Computed values

- ordered ZnS0.5Se0.5 (P3m1, no. 156), biaxial ε_∥ = -1%, (0001) plane: HSE06@PBE calculated min. direct gap 2.567 eV
- ReAsBr (P-6m2): rVV10 electronic density of states near the Fermi level (within about 0.2 eV) 1.000 states/eV per atom
- In4 N3 P1 (P-43m, no. 215): PBE density 6.007 g cm⁻³, mean nearest-neighbor separation 2.263 Å, lattice parameter a 5.279 Å, mean distance between the indium site and the 4 closest atoms 2.290 Å
- Cr1 Fe3 O6 (R3, no. 146), cell parameters taken from TiFe3O6: PBE magnetic moment 0.76 μ_B/atom